Simulation summary

Calculations on the aqueous cleavage of the Si-O bond of Si(OH)2-O in the ring Si(OH)2O(SiH2O) (a cluster model of strained SiO2) by OH⁻ with N(CH3)4⁺ (3 further explicit waters, etchant at 1 mol/L, its parts already together, associative path) with PBE0-D3(BJ)/SMD//B3LYP-D4 (remark: this method missed its lab check) yield a relative Gibbs energy of the pre-reactive complex (25 °C, separated reactants as zero) of -36.6 kJ mol⁻¹, a Gibbs free energy of the first transition state (Si-O bond formation and 2 H transfers) relative to the separated reactants at 25 °C of 0.2 kJ mol⁻¹, a ΔG(separated reactants → intermediate adduct) at 25 °C of -53.2 kJ mol⁻¹, a ΔG‡(TS2) with respect to the separated reactants for Si–O bond scission at 25 °C of -44.6 kJ mol⁻¹ and a Gibbs free energy of the product complex relative to the separated reactants at 25 °C of -126.0 kJ mol⁻¹.
Calculations on an isolated Cr adatom on Ag(100) with r²SCAN+rVV10 (remark: this method missed its lab check on barriers) yield a surface migration energy by the hopping mechanism, easiest direction of 0.450 eV and an E_exch, barrier for swapping with a top-layer atom of 0.672 eV.
With LDA, we obtain for a bilayer of α-In2Se3-type In2S3, upper layer fourfold side up and lower layer fourfold side down, sliding from AbBcA BaCcB to AbBcA CbAaC stacking (at -4% biaxial strain, sites lettered from the bottom, anions in capitals) (remark: not checked against measurements; a layer's own planes slip at some shifts, so it may keep its form only by symmetry; the LDA lacks long-range dispersion) an interlayer adhesion energy of 9.46 meV/Å^2.
With CCSD(T)//ωB97X-D3(BJ), we obtain for gaseous TiCp(OH)2 (name: (cyclopentadienyl)dihydroxotitanium) (remark: not checked against measurements) a first vertical ionization energy of 6.81 eV and an adiabatic ionization potential of 6.67 eV.
With B2GP-PLYP-D3(BJ)//ωB97X-D3(BJ), we obtain for gaseous YPhCl2 (name: dichloro(phenyl)yttrium) (remark: not checked against measurements) a first vertical ionization energy of 9.27 eV, an adiabatic IE with rearrangement upon ionization of 7.75 eV, a vertical electron affinity (VEA) of 0.93 eV, an AEA (anion rearranges) of 1.26 eV and a vertical detachment energy (VDE) of the structurally rearranged anion of 1.46 eV.
Calculations on gaseous TiF2(NMe2)2 (name: bis(dimethylamido)difluorotitanium) with G0W0@ωB97X-D3(BJ)//ωB97X-D3(BJ) (remark: not checked against measurements) yield a vertical ionization energy from occupied level 7 (counted from the HOMO, degenerate levels as one) of 13.8 eV, a vertical ionization energy from occupied level 8 (counted from the HOMO, degenerate levels as one) of 14.0 eV, a vertical ionization energy from occupied level 9 (counted from the HOMO, degenerate levels as one) of 14.2 eV, a vertical ionization energy from occupied level 10 (counted from the HOMO, degenerate levels as one) of 14.2 eV, a vertical ionization energy from occupied level 11 (counted from the HOMO, degenerate levels as one) of 14.3 eV and a vertical ionization energy from occupied level 12 (counted from the HOMO, degenerate levels as one) of 14.6 eV.
With r²SCAN, we obtain for an O atom (bonded to 1 In and 3 Zn; 3.48 Å from the defect) at an O vacancy with one H 3.3 Å away (charge -1; as H on metal; the missing O was bonded to 3 In and 1 Zn; the metals nearest to the vacant site are In at 1.7 Å, In at 2.1 Å, In at 2.5 Å, In at 2.7 Å and Zn at 3.7 Å) in amorphous InGaZnO_x (In/Ga/Zn molar ratio 3/1/2) (remark: such values missed their lab check; a learned potential made the glass; it may ionize in a larger cell; metals trap two of the electrons, and in HSE06 such forms are almost never as stable as charge +1) a C_Q(¹⁷O) of 2.44 MHz and an EFG asymmetry parameter η of 0.18.
With r²SCAN+rVV10, we obtain for 2H-MoSe2 (space group P63/mmc) with Cl replacing 1.56% of the Se atoms (5.0×10²⁰ cm⁻³) (bulk layered crystal, periodic array of neutral dopants, at the undoped r2SCAN+rVV10 lattice, site symmetry 3m) (remark: not checked against measurements; another form is close in energy, and other methods may prefer it; rough, as the carriers share unlike valleys) an average linear lattice strain if the cell were allowed to relax of -0.097 %, a Δc/c upon cell relaxation of -0.138 %, a lattice strain perpendicular to the c axis upon cell relaxation of -0.077 %, a fractional lattice constant change divided by dopant number density of -1.92 Å³ and a calculated ΔEg from dopant-induced strain only of -0.006 eV.